Task: estimate the harmonic transition-state theory on rev-vdW-DF2 result for the reaction Rh(CH2CHCHCH2)(Cp)* → Rh(CH2CHCHCH2)* + (Cp)* on Rh(111) precovered with 1.9 (Cp) per nm² (1.57 nm² cell) (remark: this method missed its lab check on clean surfaces' barriers; an adsorbate's ring lies on the surface, and has nearly left its metal; an adsorbed state may be short-lived; no saddle, as the path falls straight to the products; may be too fast, as any rise to the separated fragments isn't counted).
Answer: log10 kf(200 °C) in s⁻¹ 13.0, log10 kf(300 °C) in s⁻¹ 13.0 and log10 kf(400 °C) in s⁻¹ 12.9

Q: What does harmonic transition-state theory on rev-vdW-DF2 give for the conversion of adsorbed CF3C(O)2CHC(CF3)O and adsorbed oxygen into adsorbed CF3C(O)2CC(CF3)O and adsorbed OH on Ir(100) (remark: this method missed its lab check on barriers)?
A: The log10 of the site-normalized forward rate constant in s⁻¹ at unit coverages, 200 °C is 2.9, the log10 of the site-normalized forward rate constant in s⁻¹ at unit coverages, 300 °C is 4.7, the log10 of the site-normalized forward rate constant in s⁻¹ at unit coverages, 400 °C is 6.0 and the base-10 logarithm of the per-site reverse rate constant in s⁻¹ at 300 °C and unit coverages is 2.8.